Calculated properties

## Gd2BiO2 in I4/mmm, +4.5% shear strain between [100] and [001]
PBEsol+U+SOC results
density of states within about 0.2 eV of the Fermi level: 0.136 states/eV per atom
largest spin moment on one atom: 6.817 μB
largest orbital moment on one atom, in size: 0.007 μB

## FeAg3 in Pm-3m, cubic
DFT (PBEsol) results
remark: not the ground state
net magnetic moment: 0.73 μB/atom

## Ti3Al7 in C2/m, monoclinic, -3.6% (001) biaxial strain
EAM (force field) results
volume: 16.0 Å³/atom

## CoCuSn in I4mm, tetragonal, pressure: 8 GPa
N12 results
volume: 13.4 Å³/atom

## β-gallium(II) sulfide in P63/mmc, hexagonal, pressure: 4 GPa
HSE06+D3 results
calculated smallest direct gap: 2.754 eV
experiment: GaS (hexagonal layered, P63/mmc) at ambient pressure: smallest direct gap = 3.1 eV

## B2 magnesium oxide, pressure: 16 GPa
AFQMC results
bulk modulus: 217 GPa
experiment: MgO (periclase, Fm-3m) at ambient pressure: bulk modulus = 162.2 GPa (adiabatic, ultrasonic)

## Bi2CN2O2 in P-3m1, trigonal
vdW-DF-C09 results
calculated band gap: 1.91 eV

## NiPd4In in Cmmm, orthorhombic
DFT (PBEsol) results
volume: 14.6 Å³/atom

## Sr6Al2O in Fm-3m
r2SCAN+rVV10 results
density of states within about 0.2 eV of the Fermi level: 1.155 states/eV per atom

## BaCo6As2 in P4/mmm, tetragonal, +1.6% (001) biaxial strain
DFT (r2SCAN) results
density of states within about 0.2 eV of the Fermi level: 0.818 states/eV per atom
spin polarisation near the Fermi level: -52.36 %
largest spin moment on one atom: 2.058 μB

## famatinite Cu3SbS4 in I-42m, +1% uniaxial strain along [001]
hybrid DFT (HSE06) results
remark: doubtful
calculated band gap: 0.46 eV
experiment: unstrained Cu3SbS4 (famatinite, I-42m): band gap = 0.74 eV (298 K)

## PbCd2Se3 in C2/c, monoclinic
r2SCAN-L results
calculated band gap: 0.25 eV

## Ag3Zn in Pm-3m, cubic
PET-OMAD-S (machine-learned potential) results
volume: 15.9 Å³/atom

## MnCoPd2Ni2 in P2/m, +1.5% uniaxial strain along [010]
DFT (PBEsol) results
net magnetic moment: 1.17 μB/atom

## MnFe2CoNi in Fmm2, orthorhombic
hybrid DFT (HSE06) results
density of states within about 0.2 eV of the Fermi level: 0.358 states/eV per atom
spin polarisation near the Fermi level: -43.39 %
largest spin moment on one atom: 3.533 μB

## Pd2NiIn in P4/mmm, tetragonal
MS1 results
volume: 14.8 Å³/atom